DFT results

Task: estimate the rev-vdW-DF2 result for BC adsorbed on Si-terminated CoSi2(111).
Answer: shortest B-Si distance (adsorbate B, surface Si) 1.93 Å, shortest B-Co distance (adsorbate B, surface Co) 2.00 Å, shortest C-Si distance (adsorbate C, surface Si) 1.78 Å, shortest C-Co distance (adsorbate C, surface Co) 1.98 Å and B–C bond distance in the adsorbate 1.49 Å

Task: estimate the rev-vdW-DF2 result for BN adsorbed on Si-terminated tetragonal WSi2(112) (remark: the surface itself rearranges).
Answer: shortest B-Si distance (adsorbate B, surface Si) 2.02 Å, shortest B-W distance (adsorbate B, surface W) 2.47 Å, shortest N-Si distance (adsorbate N, surface Si) 1.72 Å, shortest N-W distance (adsorbate N, surface W) 2.33 Å and B–N bond distance in the adsorbate 1.37 Å

Q: What does rev-vdW-DF2 give for B2 on Ru/Si-terminated RuSi(110) (CsCl prototype)?
A: The shortest B-Si distance (adsorbate B, surface Si) is 1.98 Å, the shortest B-Ru distance (adsorbate B, surface Ru) is 2.03 Å and the internal B-B bond length of the adsorbate is 1.68 Å.

Task: estimate the rev-vdW-DF2 result for BC adsorbed on Ni-terminated δ-Ni2Si(100) (axes b < a < c).
Answer: shortest B-Si distance (adsorbate B, surface Si) 2.00 Å, shortest B-Ni distance (adsorbate B, surface Ni) 2.03 Å, shortest C-Si distance (adsorbate C, surface Si) 1.84 Å, shortest C-Ni distance (adsorbate C, surface Ni) 1.93 Å and B–C bond distance in the adsorbate 1.46 Å

Q: What does rev-vdW-DF2 give for adsorbed BC on Si-terminated Mo3Si(110)?
A: The shortest B-Si distance (adsorbate B, surface Si) is 2.00 Å, the shortest B-Mo distance (adsorbate B, surface Mo) is 2.35 Å, the shortest C-Si distance (adsorbate C, surface Si) is 1.78 Å, the shortest C-Mo distance (adsorbate C, surface Mo) is 2.15 Å and the B–C bond distance in the adsorbate is 1.44 Å.

Task: estimate the rev-vdW-DF2 result for atomic B adsorbed on Co/Si-terminated CoSi(100).
Answer: shortest B-Si distance (adsorbate B, surface Si) 1.91 Å and shortest B-Co distance (adsorbate B, surface Co) 1.98 Å

Q: What does rev-vdW-DF2 give for adsorbed BC on Si-terminated NiSi2(111)?
A: The shortest B-Si distance (adsorbate B, surface Si) is 1.94 Å, the shortest B-Ni distance (adsorbate B, surface Ni) is 2.18 Å, the shortest C-Si distance (adsorbate C, surface Si) is 1.98 Å, the shortest C-Ni distance (adsorbate C, surface Ni) is 2.14 Å and the B–C bond distance in the adsorbate is 1.44 Å.